{"compound": "molecular O2 at an interstitial site in a-In-Zn-O (In:Zn atomic ratio 1:2)", "system": "charge -2, as a peroxide ion, with O bonded to Zn at 2.03 Å, In at 2.12 Å, and O bonded to Zn at 2.06 Å, Zn at 2.09 Å, In at 2.24 Å", "method": "DFT (r2SCAN)", "remark": "a learned potential made the glass; in a larger cell the conduction band may take its electrons", "bond length d(O-O) [Å]": 1.448, "ω_max of the defect (harmonic, host fixed) [cm-1]": 944, "average Bader effective charge of the O in question [e]": -0.69}
{"compound": "interstitial O2 in a-InGaZnO with In:Ga:Zn = 2:3:1", "system": "charge -1, as a superoxide ion, with O bonded to Ga at 2.26 Å, and O bonded to Ga at 1.95 Å, Ga at 2.31 Å", "method": "DFT (r2SCAN)", "remark": "a learned potential made the glass", "bond length d(O-O) [Å]": 1.310, "ω_max of the defect (harmonic, host fixed) [cm-1]": 1224, "average Bader effective charge of the O in question [e]": -0.39}
{"compound": "interstitial O2 in a-InGaZnO with In:Ga:Zn = 1:1:4", "system": "charge 0, as a triplet O2 molecule, with O bonded to Zn at 2.44 Å, and O bonded to no metal", "method": "DFT (r2SCAN)", "remark": "a learned potential made the glass", "bond length d(O-O) [Å]": 1.216, "ω_max of the defect (harmonic, host fixed) [cm-1]": 1470, "average Bader effective charge of the O in question [e]": -0.10}
{"compound": "molecular O2 at an interstitial site in a-Ga-Zn-O (Ga:Zn atomic ratio 2:1)", "system": "charge -1, as a superoxide ion, with O bonded to Zn at 2.22 Å, and O bonded to Ga at 2.01 Å, Zn at 2.24 Å", "method": "DFT (r2SCAN)", "remark": "a learned potential made the glass", "bond length d(O-O) [Å]": 1.318, "ω_max of the defect (harmonic, host fixed) [cm-1]": 1187, "average Bader effective charge of the O in question [e]": -0.39}
{"compound": "molecular O2 at an interstitial site in a-Ga-Zn-O (Ga:Zn atomic ratio 1:2)", "system": "defect charge 0, O2 in the triplet state, with no O–metal bonding", "method": "DFT (r2SCAN)", "remark": "a learned potential made the glass", "bond length d(O-O) [Å]": 1.208, "ω_max of the defect (harmonic, host fixed) [cm-1]": 1554, "average Bader effective charge of the O in question [e]": -0.06}
{"compound": "amorphous indium gallium oxide (In:Ga = 2:1 in atomic ratio) with interstitial oxygen", "system": "charge 0, as a peroxide ion, with O bonded to Ga at 1.90 Å, In at 2.28 Å, and O bonded to Ga at 1.89 Å, In at 2.48 Å", "method": "DFT (r2SCAN)", "remark": "a learned potential made the glass", "bond length d(O-O) [Å]": 1.494, "ω_max of the defect (harmonic, host fixed) [cm-1]": 867, "average Bader effective charge of the O in question [e]": -0.71}
{"compound": "interstitial O2 in a-InGaZnO with In:Ga:Zn = 2:1:3", "system": "charge -2, as a peroxide ion, with O bonded to Zn at 1.96 Å, Zn at 2.13 Å, Zn at 2.19 Å, and O bonded to Zn at 2.04 Å, Zn at 2.23 Å, In at 2.34 Å", "method": "DFT (r2SCAN)", "remark": "a learned potential made the glass", "bond length d(O-O) [Å]": 1.483, "ω_max of the defect (harmonic, host fixed) [cm-1]": 855, "average Bader effective charge of the O in question [e]": -0.71}
{"compound": "molecular O2 at an interstitial site in a-In-Zn-O (In:Zn atomic ratio 5:1)", "system": "charge -1, as a superoxide ion, with O bonded to In at 2.18 Å, In at 2.22 Å, and O bonded to no metal", "method": "DFT (r2SCAN)", "remark": "a learned potential made the glass; in a larger cell the conduction band may take its electrons", "bond length d(O-O) [Å]": 1.330, "ω_max of the defect (harmonic, host fixed) [cm-1]": 1137, "average Bader effective charge of the O in question [e]": -0.40}